Calculated properties

[r²SCAN+D3(BJ)] SnS2 (I-42d): relative total energy (P63mc phase taken as zero) = 100.3 meV per atom
[DFT-LDA] BiVC2 (P3m1): DOS within ~0.2 eV of EF = 0.494 states/eV per atom
[PBE+D3(BJ)] Te4Se5 (P1), -1.5% biaxial strain in the (100) plane (remark: doubtful: the gap is so narrow that the bands may be crossed or inverted): calculated min. direct gap = 0.103 eV
[DFT (PBE)] PtNi5 (P2/m), +2.25% uniaxial strain along [010], other dimensions held: magnetic moment = 0.6 μ_B/atom